ordered Ge0.5Si2.5C (space group P3m1, #156), N_C center (next to 4 Si), 1 out of 8; r²SCAN; ΔE_sub 0.05 eV
Hg3Tl2Se4 (space group C2/c, #15), Mg_Tl center, 1 out of 8; PBEsol; ΔE_sub -0.40 eV
PtLa2Se (space group R-3m, #166), Cl_Se center, 1 out of 7; HSE06; ΔE_sub 0.35 eV
RhMgF6 (space group R-3, #148), Bi_Rh center, 1 out of 4; r2SCAN+D3(BJ) (remark: doubtful: the cell isn't fully relaxed); ΔE_sub -1.89 eV
ordered Si0.5Ge0.5 (space group P4_122, #91), P_Si center, 1 out of 32; TM (remark: doubtful: it includes the strain energy of another functional's geometry); ΔE_sub 0.33 eV
In4ScY3N8 (space group Cm, #8), Pb_In center (site 3 of 4), 1 out of 8; PBEsol; ΔE_sub 1.81 eV
Rb2SbF5 (space group Cmcm), Mg substituting for Sb, 1 in 4; PET-OMat-S (machine-learned potential); ΔE_sub -1.66 eV
Al2Ni3Ca (space group P6/mmm, #191), Ba_Ca center, 1 out of 6; rev-vdW-DF2 (remark: doubtful: it includes the strain energy of another functional's geometry); ΔE_sub 1.05 eV
TaAs (space group I41md), Pt substituting for Ta, 1 in 18; optPBE-vdW; ΔE_sub 2.36 eV
CaGe2P2 (space group R-3m, #166), Sb_Ge center, 1 out of 14; HSE06 (remark: doubtful: it includes the strain energy of another functional's geometry); ΔE_sub 0.98 eV
Ti3Se5 (space group P-1), I substituting for Se (site 3 of 5), 1 in 20; BEEF-vdW (remark: doubtful: it includes the strain energy of another functional's geometry); ΔE_sub 0.77 eV
Ag2Pd4La (space group I4/mmm, #139), In_Ag center, 1 out of 8; HSE06; ΔE_sub -1.44 eV
LiNbO3-type magnesium titanate (space group R3c, #161), In_Ti center, 1 out of 8; PBEsol; ΔE_sub 6.98 eV
calcium oxide, Au_Ca center, 1 out of 16; r²SCAN; ΔE_sub 7.39 eV
AlB2-type NbB2 (space group P6/mmm), Re substituting for Nb, 1 in 8; r²SCAN; ΔE_sub 2.99 eV
β-mercury sulfide (space group F-43m, #216), Si_Hg center, 1 out of 27; PET-OMat-S (machine-learned potential); ΔE_sub -0.75 eV
InCu3 (space group I4/mmm, #139), Au_Cu center (site 2 of 2), 1 out of 24; PET-OMAD-S (machine-learned potential); ΔE_sub -0.19 eV
NbV2 (space group P63/mmc), Ti substituting for V (6-fold site), 1 in 24; HSE06; ΔE_sub 0.80 eV
CZTS (space group I-42m, #121), Cd_Zn center, 1 out of 4; PET-MAD-S 1.6 (machine-learned potential); ΔE_sub 0.47 eV
In4NP3 (space group Pmm2, #25), S_N center, 1 out of 4; r²SCAN (remark: doubtful); ΔE_sub -1.75 eV
PtLaGe3 (space group I4mm, #107), Nd_La center, 1 out of 5; PBEsol; ΔE_sub 0.28 eV
AlGa5P4As2 (space group Pm, #6), N_P center (site 1 of 4), 1 out of 8; r²SCAN; ΔE_sub 1.40 eV
NiRhF6 (space group R-3), Mg substituting for Ni, 1 in 4; r²SCAN; ΔE_sub -4.59 eV
Pb2BaC2O6F2 (space group R-3m, #166), Cu_Pb center, 1 out of 8; r2SCAN+D3(BJ); ΔE_sub 3.03 eV
LuSBr (space group Pmmn), I substituting for S, 1 in 8; rev-vdW-DF2 (remark: doubtful: it includes the strain energy of another functional's geometry); ΔE_sub 2.51 eV
Ga2Sc5Te (space group Fmmm, #69), Al_Ga center, 1 out of 8; TM (remark: doubtful: it includes the strain energy of another functional's geometry); ΔE_sub 0.70 eV
Pd3PtTe8 (space group P-3m1, #164), In_Pd center (site 2 of 2), 1 out of 9; HSE06; ΔE_sub 0.66 eV
MoWGeSi3 (space group P4mm, #99), Ga_Si center (next to 4 Ge, 1 Mo, 1 Si and 4 W), 1 out of 12; r²SCAN; ΔE_sub 0.40 eV
Al4Ga2AsSb5 (space group C2, #5), Te_Sb center (site 2 of 5), 1 out of 15; r²SCAN (remark: doubtful); ΔE_sub 0.29 eV
MgAgSb (space group I-4c2), Te substituting for Sb, 1 in 8; r²SCAN; ΔE_sub 0.12 eV
L12 Ni3Pt, Si_Ni center, 1 out of 24; r²SCAN (remark: doubtful); ΔE_sub -1.26 eV
B8 magnesium telluride, substitutional vanadium on the Mg site, 1 out of 36; r²SCAN; ΔE_sub 0.85 eV